Simulation summary

With r2SCAN ΔSCF, we obtain for an In atom (neighbours O at 2.02, 2.03, 2.09 and 2.16 Å; nearest metal In at 3.23 Å; 2.1 Å from the defect) at an O vacancy (charge +2; the missing O was bonded to 3 In; nearest metals In at 2.1 Å, In at 2.2 Å, In at 2.3 Å, In at 3.2 Å and In at 3.3 Å) in amorphous In-Ga-Zn-O (In:Ga:Zn = 3:1:1) (remark: not checked against measurements; a learned potential made the glass; without the cell's charged background, about 0.2 eV higher per unit of positive charge) an indium 3d core-level binding energy minus its mean value in the film without defects of 0.42 eV.

Calculations on an O dopant on a N site in c-boron nitride (N↑ − N↓ equivalent to 0 μB at q = +1 and 1 μB at q = 0) with r2SCAN + one-dimensional multiphonon theory with HSE06 coupling (remark: one charge is never the lowest (negative U); the carrier changes its orbital on the way; from an extrapolated curve; near or past the s-wave limit, so it only shows fast capture; such values missed their lab check badly, and real capture can be far faster) yield a direct NMP electron capture cross section, 300 K, charge state +1 of 4.3e-14 cm².

With r2SCAN+rVV10, we obtain for wurtzite AlN carrying Si on the cation sublattice at 4.17% site occupancy and C on the anion sublattice at 4.17% site occupancy (fully relaxed, single Al<sub>46</sub>Si<sub>2</sub>C<sub>2</sub>N<sub>46</sub> SQS) (remark: this method missed its lab check) an ε∞ (E ⊥ c) of 4.29 and an ε<sub>∞</sub> parallel to c of 4.48.

With PBEsol ΔSCF on r2SCAN+rVV10 geometries, we obtain for a C atom (bonded to 3 H and Zr; one of 2 alike) of gaseous bis(cyclopentadienyl)dimethylzirconium (ZrCp2Me2) (gas phase, single molecule) (remark: its lab check passed, but lacked some of these elements) a C 1s ionization potential (IP, relative to vacuum, aligned to one experimental line) of 288.52 eV and a XPS chemical shift of C 1s vs. C bonded to 4 H in CH<sub>4</sub>(g) of -2.32 eV.

Calculations on an As dopant on an O site in corundum (alumina) (charge 0, spin 1/2, about C2 symmetry, nucleus: O with 4 Al at 1.86 to 2.05 Å, 2.74 Å from the atom with the most spin, mean of 2 alike) with PBEsol on HSE06 geometries yield an isotropic hyperfine interaction with the oxygen-17 nucleus of -11.2 MHz, a ¹⁷O anisotropic HFCC A<sub>aniso</sub> (A∥ = A<sub>iso</sub> + 2A_aniso) of -5.07 MHz, a ¹⁷O NQCC of 3.22 MHz and a spin-up minus spin-down electron count in the atom's Voronoi cell of 0.035 electrons.

Calculations on the dipolar dissociation (DD) channel e⁻ + MoOBr<sub>2</sub> → O⁻ + [MoBr<sub>2</sub>]⁺ + e⁻ (gas phase) with B2GP-PLYP-D3(BJ)//ωB97X-D3(BJ) (remark: not checked against measurements) yield a thermochemical threshold E<sub>th</sub>(0 K) of 13.83 eV.

With scalar-relativistic CCSD(T), we obtain for a pair of neutral Os and Pb atoms in vacuum (lowest-energy state found, with respect to the isolated atoms) (remark: not checked against measurements; lacks spin-orbit coupling, which matters here; less sure, as one determinant describes the pair poorly) an interatomic potential energy U(r) at r = 2.4 Å of -2.488 eV.

With rev-vdW-DF2, we obtain for SiCl<sub>2</sub>CH<sub>3</sub>* dissociation to CH<sub>3</sub>* and SiCl<sub>2</sub>* on the silicon-terminated hexagonal MoSi<sub>2</sub>(10-11) surface a d(C–Si) at the transition state for the bond being cleaved of 2.16 Å, a ν<sub>imag</sub> of the transition state (magnitude, slab frozen) of 224 cm-1, a net atomic Bader charges summed over the adsorbate in the transition state of -0.45 e and a ZPVE correction to the forward barrier height of -0.05 eV.

With ωB97M(2) with measured sublimation enthalpies and rev-vdW-DF2's formation energy of the solid, we obtain for the reaction Rh(acac)3(g) + Al(CH3CH(CH2)CH3)3(g) → RhAl(s) + 3 CH2CCH2(g) + 6 C2H4(g) + 6 CO(g) + 6 H2(g) (acac: acetylacetonate) (remark: the same calculation in ωB97M-V missed its lab check) an enthalpy change of the reaction at 298 K of 14.57 eV.

Calculations on gaseous B(vinyl)3 (name: trivinylborane) with ωB97X-D3(BJ) yield an E<sub>ZPE</sub> of 3.633 eV.

With harmonic transition-state theory on rev-vdW-DF2, we obtain for the reaction SiBrI3* → SiI3* + Br* on Si-terminated C54-TiSi2(111) (remark: this method missed its lab check on barriers; only an estimate, as no saddle converged) a log10(k<sub>f</sub>/s⁻¹) at 200 °C of 10.1, a log10(k<sub>f</sub>/s⁻¹) at 300 °C of 10.5, a log10(k<sub>f</sub>/s⁻¹) at 400 °C of 10.8, a log10 k<sub>b</sub> (s⁻¹ per site, unit coverages) at 300 °C of 0.3 and a log10 of the reactive uptake coefficient per gas-surface collision at T = 300 °C of -0.8.

With scalar-relativistic r2SCAN, we obtain for a pair of neutral B and Ag atoms in vacuum (lowest-energy state found, with respect to the isolated atoms) (remark: not checked against measurements) an interatomic potential energy U(r) at r = 0.9 Å of 57.34 eV, an interatomic potential energy U(r) at r = 1 Å of 34.07 eV, an interatomic potential energy U(r) at r = 1.1 Å of 20.37 eV, an interatomic potential energy U(r) at r = 1.2 Å of 11.99 eV, an interatomic potential energy U(r) at r = 1.3 Å of 6.705 eV and an interatomic potential energy U(r) at r = 1.4 Å of 3.300 eV.

With PBE0-D3(BJ)//ωB97X-D3(BJ), we obtain for the dissociation of an isolated Ta(CF<sub>3</sub>)F<sub>4</sub> molecule into Ta(CF<sub>3</sub>)F<sub>3</sub> and F⁻ upon capture of a free electron (remark: not checked against measurements) a thermochemical threshold E<sub>th</sub>(0 K) of 2.59 eV.

Calculations on gaseous Zn(acac)2(NCMe) (NCMe: acetonitrile, acac: acetylacetonato) with PBE0-D3(BJ) yield a dipole moment of 3.79 D, an energy of the highest-lying occupied molecular orbital of -6.76 eV, a calculated ε<sub>LUMO</sub> − ε<sub>HOMO</sub> of 5.30 eV, a ZPE of 714.8 kJ/mol, a S°(298 K) of 675 J/(mol K) and an ω of the strongest IR band (harmonic) of 1641 cm-1.

Calculations on the reaction Be (adatom) + Ga (top layer) → Be (top layer) + Ga (adatom) (an adatom's exchange into the top layer) on clean GaP(110) surface (in-plane supercell area 1.25 nm²) with transition-state theory on r2SCAN+rVV10 (remark: not checked against measurements) yield a log10 of the rate constant in s⁻¹ from an intermediate at 400 °C of 6.6, a log10 of the rate constant in s⁻¹ from an intermediate at 550 °C of 7.7 and a log10 of the rate constant in s⁻¹ from an intermediate at 700 °C of 8.5.

With PBEsol ΔSCF on r2SCAN+rVV10 geometries, we obtain for a surface Al atom (bonded to 6 Ni and 3 Al, and to N of the adsorbate; 0.2 Å above the adsorbate-free surface's top heavy atom) beside intact adsorbed SiH3(NEt2) on bare NiAl (110) substrate (adsorbate coverage of 1.08 per nm²) (remark: its lab check passed, but had no case like this; its calibration, in a metal, may not carry over) an E<sub>B</sub>(Al 2p3/2) (E<sub>F</sub> = 0, calibrated to one experimental line) of 72.90 eV.

With PBEsol + dilute-defect thermodynamics with r2SCAN vibrations, we obtain for interstitial Si in CaSi2 (space group R-3m) (Si-Si dumbbell on Si's site, oriented about ⟨010⟩) (remark: not checked against measurements) a log10 c<sub>eq</sub> (per lattice site) at 400 °C, stoichiometric composition of -10.7, a base-10 logarithm of the equilibrium number of defects per lattice site at 400 °C in off-stoichiometric material with 0.2 at.% excess calcium of -15.6 and a base-10 logarithm of the equilibrium number of defects per lattice site at 400 °C in off-stoichiometric material with 0.2 at.% excess silicon of -8.8.

With r²SCAN, we obtain for the Σ11 (441)/(-2-25)[1-10] asymmetric tilt grain boundary in rock-salt TiN (remark: not checked against measurements) an E<sub>GB</sub> of 2.513 J/m² and an excess volume per unit area of 0.57 Å.

With optB88-vdW//rev-vdW-DF2, we obtain for the reaction Mo(Cp)* → Mo* + (Cp)* on Mo(110) precovered with 10.7 O per nm² (slab cell with a surface area of 1.12 nm²) (remark: the same calculation in rev-vdW-DF2 missed its lab check on clean surfaces' barriers; the layer rearranges into a higher form than its reference, and a lower one may exist; the layer has a lower arrangement that the search missed; the saddle has no imaginary mode on a rigid slab; DFT didn't follow the whole path) a reverse activation energy relative to the separately adsorbed products of 1.65 eV.

With r2SCAN+rVV10//rev-vdW-DF2, we obtain for atomic H adsorbed on Ru/Si-terminated CsCl-type RuSi(110) precovered with 1.2 dmbd per nm² (1.7 nm² cell, dmbd: 2,3-dimethylbutadiene) (remark: the same calculation in rev-vdW-DF2 missed its lab check on clean surfaces) a reaction energy of formation from gaseous H<sub>2</sub> of -0.38 eV.

With RPBE + harmonic transition-state theory on rescaled rev-vdW-DF2 geometries and vibrations, we obtain for inward diffusion of O at the Si-terminated tetragonal WSi2(112) surface (the most weakly bound atom of an adsorbed layer of 9.7 O atoms/nm² (8 per cell), with the others left on the surface, from its most stable site on the surface to that up to 2.15 Å deep) (remark: not checked against measurements; the layer reconstructs the surface, and other reconstructions may be lower) a log₁₀ rate constant (s⁻¹) at 200 °C of -8.4, a log₁₀ rate constant (s⁻¹) at 300 °C of -4.7 and a log₁₀ rate constant (s⁻¹) at 400 °C of -2.0.

Calculations on bcc W(100) roughened by 0.75 monolayer of its own atoms on random lattice sites (mean of 2 realizations, slab cross-section 161 Å²) with r2SCAN + Boltzmann transport (remark: this method missed its lab check; the bare face reconstructs in this cell) yield a surface diffuseness 1 − p (0 = fully specular) of 0.752 and an excess resistivity × film thickness per surface, thick-film limit of 14.63 μΩ cm nm.

With r2SCAN+rVV10//rev-vdW-DF2, we obtain for the reaction CH3C(CH)CH3* → CH3C(C)CH3* + H* on Rh(111) (remark: the same calculation in rev-vdW-DF2 missed its lab check; the slab's lower magnetic state isn't used) an intrinsic activation energy of the surface step, from the adsorbed reactant of 0.11 eV.

Calculations on an O atom (neighbours In at 2.07 Å (which has 4 O), In at 2.11 Å (5 O), In at 2.16 Å (6 O); 2.58 Å from the defect) at an O vacancy (charge 0; the missing O was bonded to 3 In; nearest metals In at 1.7 Å, In at 2.1 Å, In at 2.3 Å, In at 3.3 Å and In at 4.0 Å) in In<sub>2</sub>O<sub>3</sub> in the amorphous phase with r²SCAN (remark: such values missed their lab check; a learned potential made the glass; the structure isn't a minimum in HSE06; it may ionize in a larger cell) yield an oxygen-17 quadrupolar coupling C_Q of 5.85 MHz and an EFG asymmetry parameter η of 0.58.

With rev-vdW-DF2, we obtain for *CHNH → *CNH + *H on Mo<sub>5</sub>Si<sub>3</sub>(110) (Si-terminated) (remark: this method missed its lab check; the barrier may be too low, as DFT didn't follow the whole path; a much lower path may exist) an intrinsic activation energy of the surface step, from the adsorbed reactant of 1.30 eV.

With r²SCAN, we obtain for C on O's site next to a vacancy of O in β-Ga2O3 (space group C2/m) (charge -2, at a 4-fold site of O and a 3-fold site of O, C1 symmetry, local vibrational mode: the only one, mainly a stretch of Ga-C) a proportion of the vibrational mode's kinetic energy localised on the carbon of the defect of 0.89 and a fraction of the mode's kinetic energy on a Ga atom 1.87 Å from the defect's C atom of 0.04.

With r2SCAN+rVV10, we obtain for one HCl molecule in amorphous hydrogenated silicon carbonitride (a-SiCN:H) containing 39 at.% hydrogen (Si<sub>36</sub>N<sub>22</sub>C<sub>28</sub>H<sub>54</sub> model) (saddle-point configuration at the limiting constriction of one cell, centered 0.97 Å from the nearest atom of the unperturbed glass matrix, minimum contact distance 1.86 Å (H to H)) (remark: the glass is a bond-switching model; for the intact gas, which may also react with the glass; the gas reacts beyond the saddle; one of the path's saddles is unconfirmed, so the barrier may be too low; the top is approximate, as no saddle converged) a highest harmonic frequency from the guest-only partial Hessian of 2880 cm-1, an ω<sub>harm</sub> of the guest (2nd highest mode, fixed host) of 370 cm-1, a 3rd highest guest harmonic frequency in the frozen-host approximation of 280 cm-1, a 4th highest guest harmonic frequency in the frozen-host approximation of 170 cm-1 and a 5th highest guest harmonic frequency in the frozen-host approximation of 120 cm-1.

With ωB97M-V//ωB97X-D3(BJ), we obtain for the gas-phase dissociation InMe2(CF3)⁺ → InMe(CF3) + CH3⁺ (remark: not checked against measurements) an energy of dissociation at 0 K of 3.96 eV.

With LDA, we obtain for layered hexagonal (held flat) AlN with Ca on 16.7% of the cation sites and Hf on 16.7% of the cation sites (stress-free, one quasi-random Al32Ca8Hf8N48 cell) (remark: not checked against measurements) an a lattice parameter of 3.457 Å and a c-axis length of 4.335 Å.

With r²SCAN, we obtain for an O atom (neighbours Ga at 1.87 Å (which has 3 O), Ga at 1.89 Å (4 O), In at 2.06 Å (6 O); 2.97 Å from the defect) at an O vacancy (charge +1; the missing O was bonded to 3 In and 1 Ga; nearest metals Ga at 1.8 Å, In at 2.3 Å, In at 2.5 Å, In at 2.7 Å and Ga at 3.3 Å) in a-InGaZnO<sub>4</sub> at a low density of 5.53 g/cm³ (remark: not checked against measurements; a learned potential made the glass; this form is never the stable one in HSE06) a ¹⁷O isotropic hyperfine coupling constant of -31.7 MHz, a ¹⁷O hyperfine principal value (smallest in magnitude) of -21.4 MHz, a principal value of A(¹⁷O) with the second-largest magnitude of -21.9 MHz and a principal ¹⁷O hyperfine coupling constant of largest magnitude of -51.7 MHz.

Calculations on substitutional defect (NO)_S in an unsupported 2H-MoS<sub>2</sub> monolayer with rev-vdW-DF2 (remark: the same atoms are lower as another defect; such values missed their lab check) yield a (+1/0) CTL above the VBM of -0.20 eV, a (+1/0) CTL below the CBM of 1.93 eV, a position of the +1/0 defect transition level relative to E<sub>vac</sub> of -6.36 eV, a (0/-1) CTL above the VBM of 0.97 eV, a (0/-1) CTL below the CBM of 0.75 eV and a position of the 0/-1 defect transition level relative to E<sub>vac</sub> of -5.19 eV.

With PBE0-D3(BJ), we obtain for the gas-phase reaction CoCp(CO)(NH3) → CoCp(CO) + NH3 (remark: a ground state's spin is unsure) a reactant Co-N distance to the leaving group of 2.185 Å, a total WMBO to the leaving ligand of 0.24, a relaxed force constant (1/compliance constant) of the scissile bond of 58 N/m, a Bader fragment charge of the leaving ligand before dissociation of 0.07 e and an electronic dissociation energy to frozen fragments of 65 kJ/mol.